DFT results

At the DFT (r2SCAN) level, ScNiSb (P63/mmc) shows a mean Bader basin volume (Sc) of 11.5 Å³, a mean Bader basin volume (Ni) of 16.1 Å³ and a mean Bader basin volume (Sb) of 27.9 Å³.
At the DFT (r2SCAN) level, Ca5Al (Pnma) shows a density of 1.64 g/cm³.